Simulation summary

Ca2SbN3 in C2/m | r²SCAN+rVV10 | calculated density 5.09 g/cm^3 | energy above the lowest-energy combination of other phases 20 meV/atom | crystal binding energy relative to isolated atoms 4.34 eV/atom
YbBaS<sub>2</sub> in R-3m, neutral S vacancy (VS), S-rich | r²SCAN+rVV10 | E<sub>form</sub> 5.40 eV
Ta<sub>4</sub>ScGe<sub>3</sub> in I4/mcm | r²SCAN | ΔE<sub>f</sub> -0.44 eV/atom
Ni<sub>17</sub>Co<sub>16</sub>Lu<sub>15</sub> in F-43m | r²SCAN | calculated density 10.98 g/cm^3 | energy above the lowest-energy combination of other phases 34 meV/atom | crystal binding energy relative to isolated atoms 4.88 eV/atom | total density of states (TDOS) at E<sub>F</sub> 0.60 per eV per atom
(105)-oriented AlRe<sub>4</sub>Ta<sub>3</sub> surface in I4/mmm | PBEsol | surface energy per unit area 3.53 J/m²
La2OS in R-3m, (0001) surface | r²SCAN | surface energy per unit area 0.80 J/m²
Bi<sub>3</sub>Ba<sub>5</sub>O in I4/mcm | HSE06 | calculated band gap 0.44 eV
UCoSrBaO<sub>6</sub> in P-1 | r²SCAN+U, without spin-orbit coupling, over all directions (remark: or more) | CBM effective mass 50.00 m_0